DFT results

half-Heusler ScPdBi in F-43m
functional: SCAN
magnetic moment per atom: 0.00 Bohr magnetons per atom

Sc4SbS3 in P63/mmc
functional: r2SCAN
magnetic moment per atom: 0.00 Bohr magnetons per atom

Eu3PbO in Pm-3m
functional: r2SCAN
magnetic moment per atom: 4.20 Bohr magnetons per atom

Ti2NbC in C2/m
functional: r2SCAN
magnetic moment per atom: 0.00 Bohr magnetons per atom

perovskite PrVO3
functional: r2SCAN
remark: 4f moments left out
magnetic moment per atom: 0.00 Bohr magnetons per atom

MoAlB MAB phase in Cmcm
functional: PBEsol
magnetic moment per atom: 0.00 Bohr magnetons per atom

Co2Ga2Ge in P-3m1
functional: r2SCAN
magnetic moment per atom: 0.00 Bohr magnetons per atom

Sr3TiVO7 in I4mm
functional: r2SCAN+U
remark: the magnetic order is undecided
magnetic moment per atom: 0.00 Bohr magnetons per atom

Cs3OI in P63/mmc
functional: r2SCAN
magnetic moment per atom: 0.00 Bohr magnetons per atom

Ba2MnTe3 in Pnma
functional: r2SCAN+rVV10
magnetic moment per atom: 0.00 Bohr magnetons per atom

Cs2Mg2Te3 in C2/m
functional: r2SCAN+rVV10
magnetic moment per atom: 0.00 Bohr magnetons per atom

SrPd3O6 in Cmmm
functional: r2SCAN
magnetic moment per atom: 0.00 Bohr magnetons per atom